We ran DFT-LDA on B3 zinc oxide and found that its arithmetic mean of the Voigt and Reuss shear moduli is 40.35 GPa, its isotropic Young's modulus in the Voigt–Reuss–Hill (VRH) scheme is 111.7 GPa, its single-crystal elastic constant C11 is 186.2 GPa, its single-crystal elastic constant C12 is 147.9 GPa and its single-crystal elastic constant C44 is 66.11 GPa. Experiment gives ZnO (P63mc) a shear modulus of 45.5 GPa (single crystal, 298 K) and a Young's modulus of 120 GPa (303 K).

When Br substituting for Se in Se (space group P3121) (3.7% Br) is calculated with r²SCAN+D4, the calculated maximum gap around the Fermi energy is 0.352 eV and the calculated energy gap between occupied and unoccupied states is 0.000 eV. Experimentally, undoped Se (hexagonal, P3121) has a band gap of 1.75 eV (approximate value, optical).

We ran MACE-MPA-0 (machine-learned potential) on NbP2Ti (space group #44) and found that its wavenumber of the lowest-lying optical phonon at the Brillouin zone centre (negative if imaginary) is 155.2 cm⁻¹.

We ran r2SCAN meta-GGA on Mg2AgZn (space group Fm-3m) and found that its enthalpy of formation is -0.13 eV/atom.

We ran SCAN on AlGeNa (space group #129) and found that its average DOS within approximately ±0.2 eV of the Fermi level is 0.129 states/eV per atom.

When a nanosheet of Ga6SSe3Te2 is calculated with GGA-PBE, the CBM depth below vacuum is 4.02 eV.

When BeMg2S2Se (space group P3m1) is calculated with revPBE, the calculated maximum gap around the Fermi energy is 2.764 eV and the calculated energy gap between occupied and unoccupied states is 2.764 eV.

We ran GGA-PBEsol on a (11-20)-oriented antimony arsenide surface (space group #160) (18.3 Å thick) and found that its average DOS within approximately ±0.2 eV of the Fermi level is 0.121 states/eV per atom.